Simulation summary

At the GGA-PBE level, AlNb₂Mo₃Co₇ (R3m) shows a net spin moment of 0.14 μB per atom.